monoclinic Ir3Bi7O18 [Cm] by r²SCAN => heat of formation -1.13 eV/atom
trigonal VBr2 [P-3m1] by r2SCAN+U+rVV10 => m* of holes parallel to the (001) plane 7.2 m_0, effective mass of holes in the c direction 24 m_0
rhombohedral ZnNi16Y2 [R3m] by r²SCAN => Drude plasma energy ħΩ_p 2.93 eV, √⟨v_F²⟩ 1.87 ×10⁵ m/s, electrical resistivity times electron MFP 16.4 ×10⁻¹⁶ Ω m², minimum plasma frequency 2.76 eV, max. plasma freq. 3.01 eV, electrical resistivity times electron mean free path (ρ·λ) for transport along the best axis 15.7 ×10⁻¹⁶ Ω m²
monoclinic MnSrKBr5 [C2/c] by r2SCAN+U+rVV10 => number of 3p electrons per potassium atom in filled states 6.0, centre of gravity of the occupied K 3p states with respect to the top of the valence band -12.12 eV, number of 3d electrons per manganese atom in filled states 5.2, centre of gravity of the occupied Mn 3d states with respect to the top of the valence band -2.80 eV, number of 4p electrons per bromine atom in filled states 5.7, centre of gravity of the occupied Br 4p states with respect to the top of the valence band -1.29 eV
tetragonal Zn3Ag2Nb [P4/mmm] by r²SCAN => hyperbolic window width 0.00 eV, ⟨ε_2^inter⟩ (800–2500 nm) 35
hexagonal CrBaS3 [P63/mmc] by r²SCAN => average volume per atom 22.1 Å3/atom
orthorhombic AlNi3Y4 [Pmm2] by r²SCAN => product of resistivity and electron mean free path along the least favourable axis 67.1 ×10⁻¹⁶ Ω m²
Pd4Cu2B [C2/m] by r²SCAN => Drude plasma energy ħΩ_p 5.75 eV, √⟨v_F²⟩ 7.21 ×10⁵ m/s, electrical resistivity times electron MFP 11.4 ×10⁻¹⁶ Ω m², minimum plasma frequency 5.58 eV, max. plasma freq. 5.95 eV, electrical resistivity times electron mean free path (ρ·λ) for transport along the best axis 11.1 ×10⁻¹⁶ Ω m²
monoclinic Zn2Ir2Ni3 [C2/m] by r²SCAN => local magnetic moment on Ir 0.43 Bohr magnetons
NaEuPt2P2 [P63/mmc] by r²SCAN => position of the reflectivity dip 390 nm, reflectivity at the bottom of the spectral dip 24 %
orthorhombic Mo6Nb5Hf [Immm] by r²SCAN => theoretical electronic band gap E_g with SOC included 0.00 eV
tetragonal Al5Pd4Co [P4/mmm] by r²SCAN => C11 230 GPa, C12 141 GPa, C13 144 GPa, C33 229 GPa, C44 99.5 GPa, C66 98.9 GPa
cubic Ba3TeO6 [Fm-3m] by r²SCAN => heat of formation -2.44 eV/atom
tetragonal Au2RhMg [I4/mmm] by r²SCAN => shortest Mg–Au distance 2.82 angstrom, shortest Rh–Au distance 2.82 angstrom
monoclinic MoPbF5 [C2/c] by HSE => theoretical lowest direct bandgap 3.79 eV
SrV3(BO3)4 [P1] by r2SCAN+U => heat of formation -2.71 eV/atom
tetragonal Rh2RuZr3 [P4/mmm] by r²SCAN => Bader partial charge averaged over Zr sites 1.56 e, Bader partial charge averaged over Ru sites -1.56 e, Bader partial charge averaged over Rh sites -1.56 e
orthorhombic UBaPO2 [Cmcm] by r²SCAN => electric field gradient V_zz at Ba 2.23 ×10²¹ V/m², EFG asymmetry parameter η at the Ba site 0.84, abs(C_Q) for Ba 12.7 MHz, highest zero-field quadrupole resonance frequency of the Ba nuclei 7.09 MHz, electric field gradient V_zz at P -1.63 ×10²¹ V/m², EFG asymmetry parameter η at the P site 0.14
monoclinic PdBiBa2O6 [C2/m] by r²SCAN => number of 4d electrons per palladium atom in filled states 8.2, centre of gravity of the occupied Pd 4d states with respect to the top of the valence band -2.73 eV, number of 2p electrons per oxygen atom in filled states 5.1, centre of gravity of the occupied O 2p states with respect to the top of the valence band -2.14 eV
tetragonal MnCr5Si2 [P-4m2] by r²SCAN => electronic density of states at the Fermi level N(E_F) 0.64 per eV per atom
orthorhombic Np2PaO6 [Immm] by r2SCAN+U => average Bader volume per Pa atom 15.1 Å3, average Bader volume per Np atom 16.4 Å3, average Bader volume per O atom 12.4 Å3
MgFe4(PO4)4 [Pm] by r2SCAN+U => electron effective mass m* 41.00 m_0
tetragonal MnAg2Cl4 [I-42m] by r2SCAN+U+rVV10 => maximum sphere-projected spin moment 4.34 Bohr magnetons
trigonal Zn2EuP2 [P-3m1] by r²SCAN => Bader partial charge averaged over Eu sites 1.38 e, Bader partial charge averaged over Zn sites 0.62 e, Bader partial charge averaged over P sites -1.31 e